{"compound": "GaBP2", "space_group": "P3m1", "method": "HLE17", "effective mass of electrons [m_e]": 0.34}
{"compound": "MgLa2HfO6", "space_group": "C2/m", "method": "rVV10", "effective mass of electrons [m_e]": 1.24}
{"compound": "MgGeO3", "space_group": "C2/m", "method": "DFT-LDA", "effective mass of electrons [m_e]": 0.34}
{"compound": "Pb2SnI6", "space_group": "C2/m", "method": "DFT-LDA", "effective mass of electrons [m_e]": 0.30}
{"compound": "Ba4Li3AgAs4", "space_group": "Imm2", "method": "GGA-PBEsol", "remark": "doubtful", "effective mass of electrons [m_e]": 0.36}
{"compound": "ordered Ba0.2Ca0.8O", "space_group": "C2/m", "method": "SCAN+rVV10", "remark": "doubtful", "effective mass of electrons [m_e]": 0.56}
{"compound": "K2MgTe2", "space_group": "Ibam", "method": "GGA-PBEsol", "effective mass of electrons [m_e]": 0.23}
{"compound": "RbSnH", "space_group": "P2_1/m", "method": "GGA-PBEsol", "effective mass of electrons [m_e]": 0.14}
{"compound": "Ba2InRh3O8", "space_group": "R3m", "method": "r²SCAN", "effective mass of electrons [m_e]": 1.98}
{"compound": "CsK3S2", "space_group": "P-4m2", "method": "r²SCAN", "effective mass of electrons [m_e]": 0.37}
{"compound": "LiAl2NbO6", "space_group": "R3", "method": "GGA-PBEsol", "remark": "doubtful", "effective mass of electrons [m_e]": 2.41}
{"compound": "ZnIn2SiO6", "space_group": "R3", "method": "GGA-PBEsol", "effective mass of electrons [m_e]": 0.23}
{"compound": "NbOsSb", "space_group": "F-43m", "method": "revTPSS", "remark": "doubtful: the gap is so narrow that the bands may be inverted", "effective mass of electrons [m_e]": 0.29}
{"compound": "SrHfP2O8", "space_group": "P-3", "method": "HSE", "effective mass of electrons [m_e]": 0.70}
{"compound": "Li2Ca2AsP", "space_group": "P-4m2", "method": "r2SCAN+D3(BJ)", "remark": "doubtful", "effective mass of electrons [m_e]": 0.62}
{"compound": "LiVOsGe", "space_group": "F-43m", "method": "r²SCAN", "effective mass of electrons [m_e]": 0.59}